Calculated properties

amorphous Ga-Zn oxide (Ga:Zn = 2:1), Ga atom (with a share of the trapped electrons; neighbours O at 1.87, 1.94 and 1.95 Å; nearest metal Zn at 2.33 Å; 5.92 Å from the defect) at interstitial H (charge -1; as a hydroxyl; nearest metals Zn at 2.3 Å, Ga at 2.4 Å, Zn at 2.9 Å, Ga at 2.9 Å and Ga at 3.1 Å) / HSE06 on r2SCAN geometries (remark: such values missed their lab check; a learned potential made the glass; metals trap two of the electrons; includes a lasting rearrangement of the glass) / quadrupole coupling C_Q of ⁷¹Ga -26.9 MHz / field-gradient asymmetry η 0.16
amorphous In-Ga-Zn oxide (In:Ga:Zn = 2:1:1), O atom (bonded to 1 In, 1 Ga and 2 Zn; 3.67 Å from the defect) at an O vacancy with one H 3.1 Å away (charge -1; as H on metal; the missing O was bonded to 1 Ga and 2 Zn; the metals nearest to the vacant site are Zn at 1.6 Å, Ga at 1.6 Å, Zn at 2.2 Å, Zn at 2.6 Å and In at 3.3 Å) / r²SCAN (remark: not checked against measurements; a learned potential made the glass; the structure isn't a minimum in HSE06; it may ionize in a larger cell; metals trap two of the electrons, and in HSE06 such forms are almost never as stable as charge +1; without the cell's charged background, about 0.2 eV higher per unit of positive charge; with the core hole its sign may differ) / initial-state O 1s binding-energy shift (relative to its element's mean in the defect-free film) 0.04 eV / initial-state O 1s binding-energy shift (relative to the same atom without the defect) -0.40 eV
bixbyite In2O3 (space group Ia-3), H_i–F_i complex, net spin 1 μB at charge +1 and 0 μB at charge 0 / DD-r2SCAN + one-dimensional multiphonon theory with HSE06 coupling (remark: other routes probably dominate; such values missed their lab check badly, and real capture can be far faster) / direct multiphonon capture cross-section at 300 K (electron capture at charge +1) 1.4e-20 cm²
GaSb-I, Ca_Ga center / r2SCAN+rVV10 (remark: this charge state isn't settled) / distance from the Ca atom to its nearest neighbour, Sb (charge +1) 2.97 Å / displacement of the Ca atom from the lattice site (charge +1) 1.32 Å
ordered Hf0.5Zr0.5O2 (space group Pc), Mg_Hf–C_O complex, polar orthorhombic phase, Hf and Zr in alternate (001) planes, charge -1, spin 1/2, on the O site with 2 Hf and 1 Zr at a mean 2.11 Å, about C1 symmetry, nucleus: Zr with 6 O at 2.06 to 2.44 Å and 1 C at 2.31 Å, 2.31 Å from the atom with the most spin / HSE06 (remark: the isotropic part is numerically unsure by about 3 MHz; the isotropic part lacks core polarization) / isotropic ⁹¹Zr hyperfine coupling a -45.8 MHz
cubic SrTiO3, Nb_Sr center / DD-RSH-CAM / distance from the Nb atom to its nearest neighbour, O (charge +3) 1.93 Å / displacement of the Nb atom from the lattice site (charge +3) 0.62 Å / distance from the Nb atom to its nearest neighbour, O (charge +2) 1.99 Å / displacement of the Nb atom from the lattice site (charge +2) 0.86 Å / distance from the Nb atom to its nearest neighbour, O (charge +1) 2.07 Å / displacement of the Nb atom from the lattice site (charge +1) 0.84 Å
shorted MFM stack of CoAl(110)/o-ZrO2(001) (Pca21)/CoAl(110), 8 cation planes thick, CsCl-type CoAl strained to fit the film, abrupt single-domain model, polarization counted from cubic fluorite, polarized from bottom to top, with one O moved from the film's outermost layer into the electrode at the top interface, one per 80 Å², neutral cell, planes counted from the interface that the polarization points away from / r2SCAN+rVV10 (remark: not checked against measurements; the electrode is strained by up to 6.5%) / defect-induced band shift relative to the Fermi level in cation plane 7 -0.30 eV / defect-induced band shift relative to the Fermi level in cation plane 8 -0.08 eV
cubic diamond (C), C_i–Al_C complex, charge -2, Cs symmetry, local vibrational mode: the highest of 5 found about its light atoms, mainly a stretch of C-C / RPBE at r2SCAN's lattice (remark: the defect has a further local mode, which wasn't calculated) / harmonic wavenumber 1825 cm-1
zinc-blende GaAs (space group F-43m), Ga_As–Ga_As complex, charge 0, spin 1, about Cs symmetry, nucleus: As with 4 Ga at 2.44 to 2.46 Å, 4.11 Å from the atom with the most spin, mean of 2 alike / r2SCAN on HSE06 geometries (remark: the ground state is unsure) / quadrupole coupling eQVzz/h of ⁷⁵As 14.7 MHz / net spin on the atom (in its Voronoi cell) 0.039 electrons
β-Si3N4 (0001) surface without adsorbates, Sn atom (bonded to 4 N, and to N of the surface) of intact adsorbed Sn(NMe2)4, coverage 0.67 per nm² / PBEsol ΔSCF on r2SCAN+rVV10 geometries (remark: its lab check passed, but had no case like this; the surface is metastable, as it has a lower form; its calibration, in a metal, may not carry over; less sure, as electrons probably drifted into a level that the hole pulls down) / core-level Sn 3d5/2 binding energy (from the vacuum level of the adsorbate-free surface, calibrated to one measured line) 492.45 eV
gas-phase reaction IrH(PF3)4 → IrH(PF3)3 + PF3 / a collision-limit estimate on r2SCAN-D4//PBE0-D3(BJ) (remark: not checked against measurements) / log10 of an upper bound on the high-pressure rate constant in s⁻¹ (200 °C) 0.6
monoclinic ZrO2 (space group P21/c), Ge on Zr's site next to Ge on Zr's site, charge +1, spin 1/2, about Ci symmetry, nucleus: Zr with 7 O at 2.05 to 2.30 Å, 4.52 Å from the atom with the most spin, mean of 2 alike / r2SCAN on HSE06 geometries (remark: the isotropic part lacks core polarization; in a test radical the isotropic part was over 25% off the all-electron value) / axial ⁹¹Zr hyperfine coupling b (A∥ = a + 2b) -0.19 MHz
excess carbon atom in a-Ir45Ta55, mean over cells, at the highest saddle of the easiest endless path / r²SCAN (remark: a learned potential made the glass) / distance from C to the nearest host atom 2.01 Å / coordination number of C 4
vacancy on the Si site near the interface of HfO2/SiO2 on Si0.75Ge0.25(001) pseudomorphic to Si, 1.7 Å into the Si0.75Ge0.25 from interface 1, the upper (001) face of Si0.75Ge0.25 against SiO2, at a site bonded to 1 Ge + 3 Si / HISS (remark: one site in one model; shallow levels aren't counted; a nearby site is lower; a lower state of another sort isn't counted; includes a wider rearrangement of the stack) / stable charge with the Fermi level at the CBM of Si0.75Ge0.25 -1 e
bare Ta(110), surface Ta atom (bonded to 10 Ta, and to O of the adsorbate; level with the adsorbate-free surface's top heavy atom; one of 4 alike) beside intact adsorbed Mo(CO)6, coverage 0.81 per nm² / r2SCAN ΔSCF on r2SCAN+rVV10 geometries (remark: its lab check passed, but had no case like this) / core-level Ta 4f7/2 binding energy (from the Fermi level, calibrated to one measured line) 22.19 eV / core-level Ta 4f7/2 binding-energy shift (relative to the substrate's own line) 0.62 eV / initial-state part of the Ta 4f7/2 shift (relative to the substrate's own line) 0.75 eV / final-state (screening) part of the Ta 4f7/2 shift (relative to the substrate's own line) -0.13 eV
rutile (TiO2), V_Ti center, net spin 2 μB at charge 0 and 1 μB at charge -1 / HSE06 (remark: one charge is never the lowest (negative U); one vibration describes it poorly; depends on the cell's size; from an extrapolated curve; such values missed their lab check) / Huang Rhys factor (charge 0, from the geometry of charge -1) 73